[PBEsol] GdPdBi (P42/mmc): mass density = 10.17 g/cm³, mean nearest-neighbour distance = 2.934 Å
[r2SCAN] Mn2Ni2Al7 (C2/m, monoclinic) (remark: doubtful: the cells may be in different spin or electronic states, so their differences needn't come from the stated change): mass density = 4.732 g/cm³, mean nearest-neighbour distance = 2.360 Å, lattice constant a = 5.959 Å, length of lattice vector b = 7.852 Å, unit cell dimension c = 6.381 Å, β (conventional cell) = 101.9 °
[PBEsol] Ba2UCdO6 (Fm-3m, cubic): mass density = 7.535 g/cm³, mean nearest-neighbour distance = 2.276 Å, lattice constant a = 8.598 Å, ⟨dNN⟩ (Cd site, 6-fold coordination) = 2.236 Å
[PBEsol] Fe3Si (Fm-3m, cubic), alternating spin-up and spin-down (110) planes: mass density = 7.646 g/cm³, mean nearest-neighbour distance = 2.398 Å; vs measured: Fe3Si (cubic, Fm-3m): density = 7.23 g/cm³
[r2SCAN] Cr2TaNbC4 (Cmmm, orthorhombic): mass density = 8.512 g/cm³, mean nearest-neighbour distance = 2.165 Å
[r2SCAN] In7NAs3P3 (R3m): mass density = 5.313 g/cm³, mean nearest-neighbour distance = 2.498 Å, lattice constant a = 4.151 Å, unit cell dimension c = 71.32 Å, ⟨dNN⟩ (P site, 4-fold coordination) = 2.549 Å
[PBEsol] CsLi3Ta4O12 (Im-3, cubic): mass density = 7.702 g/cm³, mean nearest-neighbour distance = 2.072 Å, lattice constant a = 7.726 Å, ⟨dNN⟩ (Cs site, 12-fold coordination) = 2.799 Å
[r2SCAN] V2CrFe9 (P4/mmm, tetragonal) (remark: doubtful): mass density = 7.575 g/cm³, mean nearest-neighbour distance = 2.485 Å, lattice constant a = 3.514 Å, unit cell dimension c = 11.65 Å, ⟨dNN⟩ (Fe site, 12-fold coordination) = 2.574 Å
[PBEsol] Co7Cu (Fm-3m): mass density = 9.453 g/cm³, mean nearest-neighbour distance = 2.454 Å, lattice constant a = 6.942 Å, ⟨dNN⟩ (Co site, 12-fold coordination) = 2.454 Å
[PBEsol] Ti6Fe7 (R-3m, rhombohedral): mass density = 6.833 g/cm³, mean nearest-neighbour distance = 2.474 Å, lattice constant a = 4.688 Å, unit cell dimension c = 25.98 Å, mean distance between the Fe site and its first-shell neighbors = 2.546 Å
[r2SCAN] Ag4MoTe4 (I-42m): mass density = 6.428 g/cm³, mean nearest-neighbour distance = 2.726 Å, lattice constant a = 6.492 Å, unit cell dimension c = 12.72 Å, ⟨dNN⟩ (Mo site, 4-fold coordination) = 2.694 Å
[r2SCAN] Nb6MnMg (Pm-3): mass density = 7.704 g/cm³, mean nearest-neighbour distance = 2.581 Å, lattice constant a = 5.158 Å, ⟨dNN⟩ (Mg site, 12-fold coordination) = 2.906 Å
[HSE06] LiNaBi2Ti4O12 (Amm2, orthorhombic): mass density = 5.374 g/cm³, mean nearest-neighbour distance = 1.914 Å, lattice constant a = 7.494 Å, length of lattice vector b = 7.485 Å, unit cell dimension c = 9.159 Å, ⟨dNN⟩ (Li site, 12-fold coordination) = 2.716 Å
[HSE06] Pb2HfSe4 (I4/mmm, tetragonal): mass density = 7.504 g/cm³, mean nearest-neighbour distance = 2.669 Å, lattice constant a = 5.119 Å, unit cell dimension c = 15.35 Å, ⟨dNN⟩ (Pb site, 9-fold coordination) = 3.432 Å
[PBEsol] NpCuAsO (P4/nmm): mass density = 10.93 g/cm³, mean nearest-neighbour distance = 2.355 Å, lattice constant a = 3.798 Å, unit cell dimension c = 8.246 Å, ⟨dNN⟩ (As site, 4-fold coordination) = 2.432 Å
[r2SCAN+rVV10] GeBiSbSe4 (Cm): mass density = 6.394 g/cm³, mean nearest-neighbour distance = 2.787 Å